Task: estimate the DFT-r2SCAN result for ThAl2 (space group Fd-3m).
Answer: electronic density of states near the Fermi level (within about 0.4 eV) 0.745 states/eV per atom

Q: What does DFT-PBE give for a Ga-on-Ge substitution (next to 5 Si, 2 Ta and 3 W) in TaWGe2Si2 (space group Amm2) (1 in 12)?
A: The electronic density of states near the Fermi level (within about 0.4 eV) is 0.274 states/eV per atom.

Q: What does DFT-PBEsol give for a neutral Nb-on-Ti antisite in TiNbMoSi6 (space group P2) (36-atom cell)?
A: The electronic density of states near the Fermi level (within about 0.4 eV) is 0.335 states/eV per atom.

Task: estimate the DFT-PBEsol result for Ti (space group Cmcm).
Answer: electronic density of states near the Fermi level (within about 0.4 eV) 1.244 states/eV per atom